Computed values

Formula & Symmetry & System & measured & Theory & Remark & Result \\
\hline
HfTi$_2$N$_2$O & I4mm, #107 & biaxial ε$_∥$ = -3%, (001) plane & - & DFT (LDA) & - & density of states within about 0.2 eV of the Fermi level 0.380 states/eV per atom; energy relative to the unstrained cell 42.12 meV/atom; mean in-plane stress, positive in tension -23.56 GPa \\
CoPd & C2/m, #12 & biaxial ε$_∥$ = +1%, (100) plane & unstrained CoPd (phase not stated): ordered moment 2 μB (for Co, neutron diffraction) & DFT-PBE & - & density of states within about 0.2 eV of the Fermi level 1.216 states/eV per atom; mean Fermi velocity 2.616 10⁵ m/s; spin polarisation near the Fermi level -78.18 %; largest spin moment on one atom 1.981 μB; energy relative to the unstrained cell 2.812 meV/atom; mean in-plane stress, positive in tension 3.149 GPa \\
RbCuMnN$_2$ & P-4m2, #115 & in the unit cell of RbCuTaN$_2$ & - & DFT-PBE & - & density of states within about 0.2 eV of the Fermi level 0.388 states/eV per atom; spin polarisation near the Fermi level 90.78 %; largest spin moment on one atom 3.220 μB \\
CoSi$_2$ & I4/mmm, #139 & - & CoSi2 (Fm-3m): Young's modulus 160 GPa & PW91 & - & density of states within about 0.2 eV of the Fermi level 0.388 states/eV per atom; mean Fermi velocity 5.538 10⁵ m/s; shear modulus (Hill average) 71.83 GPa; Young's modulus (Hill average) 188.3 GPa; energy relative to the fluorite structure 347.7 meV/atom \\
2H-Ag & - & - & - & DFT-r2SCAN & - & density of states within about 0.2 eV of the Fermi level 0.269 states/eV per atom; mean Fermi velocity 14.25 10⁵ m/s \\
RuCoNiSi$_6$ & P3m1, #156 & - & - & DFT-r2SCAN & - & density of states within about 0.2 eV of the Fermi level 0.322 states/eV per atom \\
AgAlZr$_2$O$_6$ & P4/mmm, #123 & - & - & DFT-PBEsol & doubtful: the average over energy may be far from the value at the Fermi level itself, and can even change the other way & density of states within about 0.2 eV of the Fermi level 0.160 states/eV per atom \\
TiTa$_2$Nb$_2$N$_5$ & C2/m, #12 & biaxial ε$_∥$ = +2%, (010) plane & - & r²SCAN+SOC & - & density of states within about 0.2 eV of the Fermi level 0.342 states/eV per atom \\
NaIn & R-3m, #166 & - & - & DFT-PBEsol & - & density of states within about 0.2 eV of the Fermi level 0.462 states/eV per atom; mean Fermi velocity 8.906 10⁵ m/s \\
Ga$_5$P$_2$Bi$_3$ & Imm2, #44 & - & - & DFT (LDA) & - & density of states within about 0.2 eV of the Fermi level 0.084 states/eV per atom \\
RuCo & Pm-3m & - & - & DFT-r2SCAN & - & density of states within about 0.2 eV of the Fermi level 0.700 states/eV per atom; mean Fermi velocity 4.770 10⁵ m/s; spin polarisation near the Fermi level -38.95 %; largest spin moment on one atom 2.308 μB \\
Ta4N & Pm-3m & - & - & DFT-PBEsol & - & density of states within about 0.2 eV of the Fermi level 0.680 states/eV per atom \\